r2SCAN run on diffusion of the interstitial Cu along the Σ5 (210)[001] symmetric tilt grain boundary in rock-salt ZrN (remark: not checked against measurements) finished: ΔE_seg (reference: same defect in bulk ZrN, negative = segregation favored) = -7.55 eV